Calculated properties

Task: estimate the result of a mean-field microkinetic model on rev-vdW-DF2 (worse than guessing on published processes) for thermal ALD of Ir on Ir(100) using CpIr(1,3-butadiene) and H$_{2}$O (doses: 10 Pa for 2 s then 100 Pa for 10 s, with 5 s purges) (remark: this model missed its lab check; the model has no sink for the precursor's carbon, so any that stays limits growth; no sign that the precursor is stable; rests on which adsorbates are assumed to crowd each other; the precursor may go on decomposing, so the real window may end far lower; the film may be impure).
Answer: ALD process window, max. temperature (50–400 °C scanned) 400 °C

Task: estimate the DD-r2SCAN result for C on Si's site next to interstitial N in diamond cubic Si (Fd-3m) (net spin 0 μB at charge +1 and 1 μB at charge 0) (remark: such values missed their lab check).
Answer: reorganisation energy λ for q = +1, starting at the q = 0 equilibrium geometry 0.24 eV, Huang–Rhys factor on the q = +1 potential energy surface, starting from the q = 0 structure 9.3, effective phonon frequency ħΩ for charge state +1 in the +1/0 configuration coordinate diagram 26 meV, reorganisation energy λ for q = 0, starting at the q = +1 equilibrium geometry 0.17 eV, Huang–Rhys factor on the q = 0 potential energy surface, starting from the q = +1 structure 5.7 and effective phonon frequency ħΩ for charge state 0 in the +1/0 configuration coordinate diagram 31 meV

Q: What does G0W0@ωB97X-D3(BJ)//ωB97X-D3(BJ) give for gaseous AlH(NEt2) (name: (diethylamido)hydridoaluminium) (remark: not checked against measurements)?
A: The IE of occupied level 1, numbered from the top with degenerate levels merged is 7.6 eV, the IE of occupied level 2, numbered from the top with degenerate levels merged is 8.6 eV, the IE of occupied level 3, numbered from the top with degenerate levels merged is 11.1 eV, the IE of occupied level 4, numbered from the top with degenerate levels merged is 11.5 eV, the IE of occupied level 5, numbered from the top with degenerate levels merged is 12.1 eV and the IE of occupied level 6, numbered from the top with degenerate levels merged is 12.6 eV.

Q: What does optB88-vdW//rev-vdW-DF2 give for Al(N(CH3)2)2(EtCp) adsorbed on Al-terminated Ni2Al3(10-11) (remark: the same calculation in rev-vdW-DF2 missed its lab check on binding energies; an adsorbate's ring lies on the surface, and has nearly left its metal)?
A: The G$_{ads}$ (harmonic), 10 Pa, 200 °C is -1.71 eV, the G$_{ads}$ (harmonic), 10 Pa, 300 °C is -1.34 eV and the G$_{ads}$ (harmonic), 10 Pa, 400 °C is -0.97 eV.

Q: What does HSE06 ΔSCF on r2SCAN geometries give for Hf on the Zr site adjacent to the O self-interstitial (Hf$_\text{Zr}$–O$_\text{i}$) in monoclinic zirconia (charge -2, atom: Hf with 7 O at 2.04 to 2.33 Å, part of the defect) (remark: such values missed their lab check, which had only other elements; the frozen core may make Hf's shifts 10 to 20% too large)?
A: The ΔE$_{B}$(Hf 4f) relative to Hf_Zr (q = 0) is -0.36 eV.

Q: What does r2SCAN+rVV10 give for planar-constrained hexagonal h-ZnO with 4.17% of the cations replaced by Mn (fully relaxed Zn$_{46}$Mn$_{2}$O$_{48}$ supercell, one special quasi-random structure) (remark: not checked against measurements; a structure has almost no gap, so the k-mesh may be too coarse)?
A: The energy relative to the wurtzite phase is 103.6 meV per formula unit.

Q: What does r2SCAN give for an In atom (bonded to 5 O; to 4 O without the defect; 3.39 Å from the defect) at interstitial H (charge -1; as a hydroxyl; nearest metals In at 2.6 Å, In at 2.6 Å, In at 2.7 Å, Ga at 3.1 Å and In at 3.1 Å) in amorphous indium gallium zinc oxide with an atomic ratio of In:Ga:Zn = 4:1:1 (remark: such values missed their lab check, which had only other elements; a learned potential made the glass; metals trap two of the electrons, and in HSE06 such forms are almost never as stable as charge +1; includes a lasting rearrangement of the glass)?
A: The ¹¹⁵In nuclear quadrupole coupling constant (C_Q) is 211 MHz and the η (EFG) is 0.28.

Q: What does r2SCAN+rVV10 give for 5-atom Sn nanocluster on ML h-BN (minimum-energy surface-parallel geometry)?
A: The shortest Sn-Sn distance in the cluster is 2.83 Å, the minimum distance to surface N atoms is 3.39 Å, the overall charge state of the cluster from Bader charge analysis is 0.09 e, the net Hirshfeld spin moment of the cluster is 1.9 μB and the adhesion energy of the cluster to the support, without cluster relaxation energy (positive = attractive) is 0.76 eV.